compound	space group	case	functional	surface energy [J m⁻²]
Al2InAs2Sb (100) surface	#119	6.3-Å-thick slab	r2SCAN+D4+SOC	0.81